Simulation summary

We ran r2SCAN+rVV10 on a (211) slab of BaSr₃Ti₄O₁₂ (Im3̄m, #229) (remark: may be polar) and found that its surface energy is 2.5 J/m2.

When a (101̄0) slab of ScNi₄Si (P6₃/mmc, #194) (nonmagnetic calculation) is calculated with r2SCAN, the surface energy is 2.0 J/m2.

We ran r2SCAN on a (001) slab of HfPt₅Si (P4/mmm, #123) and found that its surface energy is 1.9 J/m2.

When a (100) slab of Ti₂NbAl₃ (Cmmm, #65) is calculated with r2SCAN, the surface energy is 1.8 J/m2.

We ran r2SCAN+rVV10 on a (111̄) slab of BeSb₂ (C2/c, #15) and found that its surface energy is 0.7 J/m2.

When a (201) slab of η2-CuAl is calculated with RPBE, the surface energy is 1.2 J/m2.

We ran r2SCAN on a (310) slab of Be₆SiCl₄F₁₂ (I4̄3m, #217) and found that its surface energy is 0.6 J/m2.

When the (211) surface of ThPt3 (Pm-3m) is calculated with r2SCAN, the surface energy is 1.5 J/m2.

We ran r2SCAN on a (331) slab of pyrochlore Dy₂Hf₂O₇ and found that its surface energy is 1.3 J/m2.

When a (100) slab of BaLaScOsSiO₃ (Pbcm, #57) is calculated with r2SCAN, the surface energy is 0.5 J/m2.

When a (110) slab of Cr3Si-type V₃Pt is calculated with r2SCAN, the surface energy is 2.8 J/m2.

When a (110) slab of T2-phase Ta₅GeB₂ is calculated with r2SCAN, the surface energy is 3.1 J/m2.

When a (110) slab of LaIrO₃ (Pnma, #62) is calculated with r2SCAN (remark: may be polar), the surface energy is 1.6 J/m2.

We ran r2SCAN+rVV10 on a (112) slab of CsTaN₂ (I4̄2d, #122) (remark: may be polar) and found that its surface energy is 1.8 J/m2.

We ran PBEsol on a (101̄2) slab of HfZr₃SnB₂N₂ (P6₃mc, #186) and found that its surface energy is 2.2 J/m2.

When a (201̄) slab of Bi₅Ru₂O₁₂ (C2/m, #12) is calculated with r2SCAN, the surface energy is 0.5 J/m2.

We ran r2SCAN+U on the (110) surface of Ca7Mn8Si17O48 (P1) and found that its surface energy is 0.8 J/m2.

We ran r2SCAN on a (130) slab of BaCuSi (C2/m, #12) and found that its surface energy is 0.7 J/m2.

We ran r2SCAN on a (120) slab of MgZnSnIrSbO₈ (P2₁2₁2₁, #19) and found that its surface energy is 1.1 J/m2.

When a (101̄2) slab of Cs₂Ag (P3̄m1, #164) is calculated with r2SCAN+rVV10, the surface energy is 0.2 J/m2.

We ran r2SCAN on a (331) slab of ScHfOs₂ (Fm3̄m, #225) and found that its surface energy is 2.8 J/m2.

When the (102) surface of Sm3Er2Pt2Pb (I-42m) is calculated with r2SCAN, the surface energy is 1.1 J/m2.

We ran r2SCAN+rVV10 on a (001) slab of LiSr₄BiTe₃ (Pmmn, #59) and found that its surface energy is 0.5 J/m2.

When the (001) surface of LiCuO2 (P-4m2) is calculated with r2SCAN+U, the surface energy is 0.2 J/m2.

We ran r2SCAN on a (415̄0) slab of Y₆Pt₇Zn (R3̄, #148) and found that its surface energy is 1.2 J/m2.

We ran r2SCAN on a (101̄2) slab of Ti₅Si₃O (P6₃/mcm, #193) and found that its surface energy is 2.1 J/m2.

We ran r2SCAN+rVV10 on a (001) slab of LiSr₂CuAs₂ (Pmmn, #59) and found that its surface energy is 0.7 J/m2.

When a (001) slab of Ba₂HfSnO₆ (P4/mmm, #123) is calculated with r2SCAN, the surface energy is 1.2 J/m2.

We ran r2SCAN+U on the (10-12) surface of BaMn(SO4)2 (P321) and found that its surface energy is 0.5 J/m2.

When the (02-21) surface of KBa7Sb3Te3 (R3) is calculated with r2SCAN+rVV10, the surface energy is 0.6 J/m2.

We ran r2SCAN on the (001) surface of PdSnTe (Pbca) and found that its surface energy is 0.4 J/m2.

We ran r2SCAN on a (120) slab of Zr₄W₃Re₅ (Pm, #6) and found that its surface energy is 3.1 J/m2.